First-principles data

crystal & case & functional & result \\
\hline
w-ZnO:Cd with Cd at 16.7% of cation sites & stress-free, one quasi-random Zn40Cd8O48 cell & r2SCAN+rVV10 & mean Born effective charge of Zn (perpendicular to c) 2.12 e; mean Born effective charge of Zn (along c) 2.16 e; mean Born effective charge of Cd (perpendicular to c) 2.21 e; mean Born effective charge of Cd (along c) 2.28 e; mean Born effective charge of O (perpendicular to c) -2.14 e; mean Born effective charge of O (along c) -2.18 e \\
w-ZnO:Be with Be at 25% of cation sites & (0001) film at -2% biaxial strain, one quasi-random Zn36Be12O48 cell & r2SCAN+rVV10 & mean Born effective charge of Zn (perpendicular to c) 2.01 e; mean Born effective charge of Zn (along c) 2.11 e; mean Born effective charge of Be (perpendicular to c) 1.92 e; mean Born effective charge of Be (along c) 1.97 e; mean Born effective charge of O (perpendicular to c) -1.99 e; mean Born effective charge of O (along c) -2.08 e \\